At the r2SCAN with a full core hole level, an O atom (neighbours Ga at 1.83 Å (which has 4 O), Ga at 1.87 Å (4 O), In at 2.16 Å (5 O); 2.41 Å from the defect) at an O vacancy (charge +2; the missing O was bonded to 3 In and 1 Ga; nearest metals In at 2.2 Å, In at 2.3 Å, Ga at 2.3 Å, In at 2.7 Å and In at 3.4 Å) in amorphous InGaZnO4 (cooled at 270 K/ps) (1 eV broadening, energy scale calibrated to ZnO's measured peak) (remark: such values missed their lab check; a learned potential made the glass; the structure isn't a minimum in HSE06) shows an onset energy of the oxygen K-edge NEXAFS spectrum at the 0.25 Mb level of 532.70 eV, an O K-edge XAS centroid (528–548 eV) of 538.28 eV, an E_peak (O K-edge XAS, peak 1 of 2) of 534.7 eV and an energy position of oxygen K-edge XANES peak 2 of 2 of 543.3 eV.